DFT results

At the HSE06 level, the (110) surface of MgNb2O6 (space group P42/mnm) (ending in 2 O over O, from the bulk band edges) shows an electron affinity χ of 4.76 eV.